DFT results

Calculations on substitutional calcium on the strontium site in Sr2FeAuO6 in R-3 (1 out of 6) with HSE06 (remark: not the ground state; doubtful: it includes the strain energy of another functional's geometry) yield a substitutional energy of 0.06 eV.
With MACE-MPA-0 (machine-learned potential), we obtain for substitutional tellurium on the phosphorus site (next to 4 Ga) in ordered In0.25Ga0.75P in Amm2 (1 out of 16) a substitutional energy of -0.09 eV.
With PBEsol, we obtain for Al substituting for Zn in MgSc2Zn in P4mm (1 in 8) a substitutional energy of -0.09 eV.
Calculations on Cd substituting for Cu in wurtzite-stannite Cu2ZnGeS4 in Pmn21 (1 in 8) with SOGGA yield a substitutional energy of 0.85 eV.